| crystal | symmetry | case | functional | remark | result |
|---|---|---|---|---|---|
| tetragonal (P42/nmc) ZrO2 with Gd on 12.5% of the cation sites and compensating vacancies on 3.12% of the O sites | - | stress-free, one quasi-random Zr28Gd4O62 cell | r2SCAN+rVV10 | not checked against measurements; 4f levels left out | computed E_gap (counting any defect levels) 4.42 eV |
| chlorinated (-111)-oriented slab of monoclinic HfO2 with 9.2 × 10¹⁴ chlorine atoms per cm² | - | reaction HfBr2* + 2 Cl* → Hf vacancy + HfCl2Br2(g) at a top Hf atom (originally bonded to 4 O and 3 Cl), A = 1.31 nm² per surface cell | HSE06-D3(BJ)//r2SCAN+rVV10 | not checked against measurements; includes the strain of a crowded layer; may include a rearrangement of the surface | energy change on desorption of the etch product 1.86 eV |
| Ge | Fd-3m | relaxed shear on the (111) plane in the [11-2] direction at a fixed hydrostatic pressure of −2 GPa, stress and strain measured from equilibrium at that pressure | r2SCAN meta-GGA | - | effective elastic constant of the slowest sound wave at shear strain γ = 24.5% 7.0 GPa |
| Ruddlesden-Popper Sr3Ti2O7 in which La occupies 2 of the Sr sites and Al occupies 2 of the Ti sites in each 2-formula-unit cell | - | lowest arrangement found, stress-free, space group Cmcm | r2SCAN+rVV10 | not checked against measurements | La-site ECoN 12.0; maximum displacement of lanthanum atoms from their ideal sites 0.01 Å; mean aluminum–ligand distance 1.901 Å; minimum Al bond distance d_min 1.892 Å; Al-site ECoN 6; maximum displacement of aluminum atoms from their ideal sites 0.05 Å |